Simulation summary

Compound & Symmetry & Case & Method & Result \\
\hline
FeZn₆ & Fm-3m & +3% biaxial strain in (111), no Poisson relaxation & EV93 & net magnetization 0.19 μB/atom \\
MgZn₄S₄Se & Imm2 & - & PBE0 & calculated smallest direct gap 3.891 eV \\